Simulation summary

| crystal | symmetry | case | theory | result |
|---|---|---|---|---|
| Tb5ZrN6(311) surface | No. 12 | - | r²SCAN | surface formation energy 1.18 J/m2 |
| cubic lutetium pyrogermanate(211) surface | - | - | r²SCAN | surface formation energy 1.67 J/m2 |
| SrZn12(221) surface | No. 226 | - | r²SCAN | work function φ 3.91 eV |
| BaSr2Ge4Se | No. 140 | neutral selenium monovacancy, in the selenium-rich limit | r²SCAN+rVV10 | formation enthalpy 4.56 eV |
| Mg4NiTe4 | No. 160 | - | r²SCAN+rVV10 | atomic volume 29.5 Å^3/atom |
| RbGe4Nb16Te16 | Pm | - | r²SCAN+rVV10 | bulk modulus 28 GPa |
| ReSeS (rhenium sulfide selenide) | No. 216 | (100) slab | r²SCAN+rVV10 | surface formation energy 0.91 J/m2 |
| YAl2 | Fd-3m | - | r²SCAN, from the Fermi surface | direction-averaged plasma frequency 3.70 eV |
| Mg6Cu7 | No. 166 | - | r²SCAN | rigidity modulus 32 GPa; Young's modulus (Y) 86 GPa |
| KNaLa2Ag(BO3)3 | No. 46 | - | r²SCAN | computed band gap E_g 2.87 eV |
| InAlO3 | No. 194 | - | HSE06 | computed E_g (direct) 4.39 eV |
| TaW2Mo2 | No. 129 | - | r²SCAN | bulk modulus 278 GPa |
| zinc-blende manganese selenide | - | - | r²SCAN+rVV10 | bulk modulus 54 GPa |
| NaGeS2 | No. 2 | - | HSE06 | computed band gap E_g 2.88 eV |
| WNi6Sb | No. 164 | - | r²SCAN | bulk modulus 211 GPa |
| NiAs-type magnesium sulfide | - | - | r²SCAN | ionisation energy of a hydrogen-like donor 44.4 meV; orbit radius of a donor electron in the hydrogenic model 12.3 angstrom; effective static dielectric constant seen by a point charge 13.1 |